First-principles data

r2SCAN gives Sr2Pd3Zn2 (C2/m, #12) a plasma frequency ω_p of 4.62 eV, a v_F,rms of 6.56 ×10⁵ m/s, an electrical resistivity times electron MFP of 15.8 ×10⁻¹⁶ Ω m², a minimum plasma energy ħω_p of 3.53 eV, a maximum plasma frequency of 5.31 eV and a ρλ product along the best axis of 12.8 ×10⁻¹⁶ Ω m².
r2SCAN predicts that La2IrGa3 (Cm, #8) has a plasma frequency ω_p of 3.16 eV, a v_F,rms of 3.82 ×10⁵ m/s, an electrical resistivity times electron MFP of 21.1 ×10⁻¹⁶ Ω m², a minimum plasma energy ħω_p of 2.37 eV, a maximum plasma frequency of 4.16 eV and a ρλ product along the best axis of 13.3 ×10⁻¹⁶ Ω m².
r2SCAN gives BaRh2Ga9 (P6/mmm) a plasma frequency ω_p of 3.31 eV, a v_F,rms of 7.40 ×10⁵ m/s, an electrical resistivity times electron MFP of 34.1 ×10⁻¹⁶ Ω m², a minimum plasma energy ħω_p of 3.09 eV, a maximum plasma frequency of 3.71 eV and a ρλ product along the best axis of 28.3 ×10⁻¹⁶ Ω m².
r2SCAN gives Ag5BrCl5 (C2/m, #12) a plasma frequency ω_p of 1.98 eV, a v_F,rms of 3.13 ×10⁵ m/s, an electrical resistivity times electron MFP of 40.6 ×10⁻¹⁶ Ω m², a minimum plasma energy ħω_p of 0.28 eV, a maximum plasma frequency of 3.14 eV and a ρλ product along the best axis of 16.3 ×10⁻¹⁶ Ω m².
r2SCAN gives NbMo (Cmmm) a plasma frequency ω_p of 8.17 eV, a v_F,rms of 8.50 ×10⁵ m/s, an electrical resistivity times electron MFP of 6.63 ×10⁻¹⁶ Ω m², a minimum plasma energy ħω_p of 7.96 eV, a maximum plasma frequency of 8.38 eV and a ρλ product along the best axis of 6.18 ×10⁻¹⁶ Ω m².
r2SCAN+rVV10 predicts that ScP2S6 (R3, #146) has a plasma frequency ω_p of 1.25 eV, a v_F,rms of 1.59 ×10⁵ m/s, an electrical resistivity times electron MFP of 51.2 ×10⁻¹⁶ Ω m², a minimum plasma energy ħω_p of 0.80 eV, a maximum plasma frequency of 1.42 eV and a ρλ product along the best axis of 39.6 ×10⁻¹⁶ Ω m².
r2SCAN gives Pd8AgSb2 (Immm, #71) a plasma frequency ω_p of 4.54 eV, a v_F,rms of 6.56 ×10⁵ m/s, an electrical resistivity times electron MFP of 16.3 ×10⁻¹⁶ Ω m², a minimum plasma energy ħω_p of 4.06 eV, a maximum plasma frequency of 4.98 eV and a ρλ product along the best axis of 13.8 ×10⁻¹⁶ Ω m².
r2SCAN gives NaLi3Ru2O6 (C2/m, #12) a plasma frequency ω_p of 0.84 eV, a v_F,rms of 1.91 ×10⁵ m/s, an electrical resistivity times electron MFP of 140 ×10⁻¹⁶ Ω m², a minimum plasma energy ħω_p of 0.02 eV, a maximum plasma frequency of 1.06 eV and a ρλ product along the best axis of 80.6 ×10⁻¹⁶ Ω m².
r2SCAN predicts that Ag2ScSn3Se6 (C2/m, #12) has a plasma frequency ω_p of 2.34 eV, a v_F,rms of 4.88 ×10⁵ m/s, an electrical resistivity times electron MFP of 46.9 ×10⁻¹⁶ Ω m², a minimum plasma energy ħω_p of 2.12 eV, a maximum plasma frequency of 2.60 eV and a ρλ product along the best axis of 36.9 ×10⁻¹⁶ Ω m².
r2SCAN predicts that Hf4MnGa3 (Pmm2) has a plasma frequency ω_p of 2.88 eV, a v_F,rms of 3.14 ×10⁵ m/s, an electrical resistivity times electron MFP of 20.4 ×10⁻¹⁶ Ω m², a minimum plasma energy ħω_p of 0.85 eV, a maximum plasma frequency of 3.55 eV and a ρλ product along the best axis of 13.4 ×10⁻¹⁶ Ω m².
r2SCAN predicts that PdPt2Zn3 (P4/mmm, #123) has a plasma frequency ω_p of 7.28 eV, a v_F,rms of 11.9 ×10⁵ m/s, an electrical resistivity times electron MFP of 11.5 ×10⁻¹⁶ Ω m², a minimum plasma energy ħω_p of 6.55 eV, a maximum plasma frequency of 8.55 eV and a ρλ product along the best axis of 8.50 ×10⁻¹⁶ Ω m².
r2SCAN+rVV10 gives SnSbSe4 (C2/m) a plasma frequency ω_p of 2.74 eV, a v_F,rms of 4.83 ×10⁵ m/s, an electrical resistivity times electron MFP of 32.8 ×10⁻¹⁶ Ω m², a minimum plasma energy ħω_p of 1.87 eV, a maximum plasma frequency of 3.14 eV and a ρλ product along the best axis of 25.8 ×10⁻¹⁶ Ω m².